Crystal	Case	Functional	Remark	Number of severed backbonds in the slab cell
GaN(10-10) whose top Ga and N atoms carry one NH2 and one H respectively, after F has displaced 6.1 NH2 per nm²	0.99 nm² supercell	r2SCAN+rVV10	-	0
rearranged fluorinated h-La2O3(0001) (with F) with 5.0 nm⁻² of O each swapped for 2 F	1.20 nm² supercell	r2SCAN+rVV10	-	0
Si(111)(2×2) + 2.6 F/nm², adsorbed on the bare adatom–rest-atom surface	1.53 nm² supercell	r2SCAN+rVV10	a rebuilt layer, which a real surface needn't reach	6
initially bare rutile TiO2(110), after replacing 1.7 O per nm² by S	1.15 nm² supercell	r2SCAN+rVV10	sensitive to the slab's thickness	0